Simulation summary

Within GGA-PBEsol, Cl randomly substituted for Cu in CuAl (C2/m, #12) (6.0 defects per 100 lattice sites, i.e. 12% of the Cu sublattice) (remark: the lattice partly rebuilt itself on relaxing) is found to have a minimum interatomic distance r_min for Cl-Cl pairs of 2.80 Å, a minimum Cl–Cu nearest-neighbor distance of 2.26 Å, a minimum Cl–Al nearest-neighbor distance of 2.21 Å, a minimum interatomic distance r_min for Cu-Cu pairs of 2.39 Å, a minimum Cu–Al nearest-neighbor distance of 2.28 Å and a minimum interatomic distance r_min for Al-Al pairs of 2.57 Å.